First-principles data

formula	symmetry	case	method	remark	result
GaInS2	P6_3mc	-	PET-OMAD-S+D3(BJ) (machine-learned potential)	without LO-TO splitting	top zone-centre optical mode 335 1/cm
Cu10HfCa	P6/mmm	-	PET-OMat-S (machine-learned potential)	-	K_0 114 GPa
GeSi4C5	P3m1	-	PET-OMat-S (machine-learned potential)	-	lowest q = 0 optical phonon frequency ν_opt (minus sign if imaginary) 131.1 1/cm
NiMnPtPdCo2Fe2	R3m	external pressure of 12 GPa	DFT (PBE)	-	total density of states (TDOS) at E_F 1.267 states/eV per atom; spin polarisation in the vicinity of the Fermi level -41.39 %; maximum local spin moment 2.626 Bohr magnetons
NiAgRh6	P-6m2	-	DFT (LDA)	-	net magnetization 0.4 μ_B/atom
VSeTe	P-6m2	-	rev-vdW-DF2	-	net magnetization 0.3 μ_B/atom
ScLa3O6	R-3	under biaxial strain of -0.5% in the (11-20) plane	DFT (PBE)	-	energy difference ΔE with respect to the unstrained lattice 0.535 meV per atom; direction-averaged in-plane stress σ_ip (positive for tension) -0.947 GPa
PbFeLa3O8	Cmcm	-	PBE+U	-	unit cell dimension a 6.095 Å; b-axis lattice constant 17.90 Å; c-axis length 7.498 Å